NbSbO5 in Cc was studied in r²SCAN, where its calculated density equals 4.97 g/cm³, its energy above the convex hull of competing phases equals 143 meV atom⁻¹ and its cohesion energy equals 5.35 eV per atom. Rb₂CuZn₂Ga₂AlS₈ in #9 was studied in r²SCAN, where its mean atomic volume equals 22.8 Å^3/atom. Within r²SCAN, MgMn₂Rh₄Hg₂H in #139 (remark: the magnetic order is undecided) is found to have a highest magnetic moment on any atom of 3.79 μ_B, a μ0M of 0.00 T, an absolute value of the spin polarization at EF of 0.00 % and a min(E_non-FM) − EFM of -3.8 meV per magnetic atom. brucite Mg(OH)₂ in #164 was studied in r2SCAN+rVV10, where its calculated density equals 2.47 g/cm³, its energy above the convex hull of competing phases equals -21 meV atom⁻¹ and its cohesion energy equals 4.35 eV per atom. Measurements on it find a density of 2.39 g/cm³ (brucite) and a cohesive energy of 2005.9 kJ/mol (enthalpy of atomisation at 298 K). Within r²SCAN, the (11-20) surface of In2Si4O9 in P63/m (remark: may be polar) is found to have a γ_surf of 1.00 J/m². Within r²SCAN, NaHf₂V₂Ge₂O in #129 is found to have a formation energy of -1.09 eV per atom. the ScGa₃O₆(100) surface in #11 was studied in r²SCAN, where its ionization potential equals 6.70 eV. Zn₂SF₂ in #137 was studied in r2SCAN+rVV10, where its calculated density equals 4.70 g/cm³, its energy above the convex hull of competing phases equals 69 meV atom⁻¹ and its cohesion energy equals 3.54 eV per atom. Within r²SCAN, Rb2Si4O9 in P63/m is found to have a calculated density of 3.77 g/cm³, an energy above the convex hull of competing phases of 7 meV atom⁻¹ and a cohesion energy of 5.88 eV per atom. When Rb2Si4O9 (amorphous) is measured, the density is 2.862 g/cm³. SnTe4 in I41/a was studied in r2SCAN+rVV10, where its magnetic moment per atom equals 0.00 Bohr magnetons per atom. Within r2SCAN+rVV10, Ac₂GaN₃ in #36 is found to have a modulus of rigidity (G) of 47 GPa and a modulus of elasticity of 123 GPa. Within r2SCAN+U, MgVP₄O₁₂ in #15 is found to have a calculated smallest direct band-gap energy Eg,dir of 2.92 eV.